Calculated properties

crystal & space group & system & functional & remark & mean Fermi velocity [10⁵ m/s] \\
\hline
AlInNSb & P3m1 & shear strain of +3% between the [11-20] and [1-100] directions & DFT (r2SCAN) & doubtful & 4.553 \\